DFT results

1. gas-phase dissociative electron attachment e⁻ + nOctSH → CH3CH2CH2CH2CH2CH2CH2CH2S⁻ + H, parent molecule: 1-octanethiol: B2GP-PLYP-D3(BJ)//ωB97X-D3(BJ) (remark: not checked against measurements) E_th (thermochemical, 0 K) 1.66 eV
2. GaN, complex of the gallium vacancy and a boron substitutional on gallium (V(Ga)–B(Ga)), charge -1, spin 1, about C1 symmetry, nucleus: N with 1 B at 1.60 Å and 2 Ga at 1.99 to 2.00 Å, with the most spin: PBEsol on HSE06 geometries ¹⁴N isotropic hyperfine coupling constant 11.7 MHz, axial part b of the ¹⁴N hyperfine interaction (A∥ = a_iso + 2b) 15.7 MHz, quadrupolar coupling constant C_Q for nitrogen-14 2.32 MHz, Voronoi atomic spin population ρ 0.678 electrons